DFT results

PET-MAD-S 1.6 (machine-learned potential) run on K2NbF4 (I4/mmm) finished: lowest optical phonon at the zone centre (negative if imaginary) = -81.86 cm⁻¹
MACE-MPA-0 (machine-learned potential) run on ordered Ti₃In₀.₅Ga₀.₅ (P6̄m2) finished: lowest optical phonon at the zone centre (negative if imaginary) = 96.43 cm⁻¹